Calculated properties

Crystal, Space group, System, Functional, E_strained − E_unstrained [meV atom⁻¹], Axial stress under uniaxial loading (tensile positive) [GPa]
triclinic RbKH2S2O6, #1, "ε_[001] = -1.5%, uniaxial", r2SCAN meta-GGA, 0.448, -0.449